Calculated properties

compound & case & theory & remark & result \\
\hline
InGaZnO$_{4}$ (amorphous, low density, 4.75 g/cm³) & O atom (bonded to 1 In and 2 Ga at 1.84 to 2.11 Å) (the higher in coupling of 2 such), defect-free, melt-quenched sample 5 & DFT (r2SCAN) & such values missed their lab check; a learned potential made the glass & C_Q(¹⁷O) 5.39 MHz; quadrupole asymmetry parameter η 0.41 \\
methylated amorphous SiO2 (a model of SiOCH), with 2.8 Si-CH3 and 1.4 OH per nm² & trimethoxy(phenyl)silane adsorbed, 1.45 nm² cell & r2SCAN+rVV10 & not checked against measurements; one patch of a glass that a learned potential made; the slab may have a lower form & molecular adsorption energy (negative if bound) -1.13 eV \\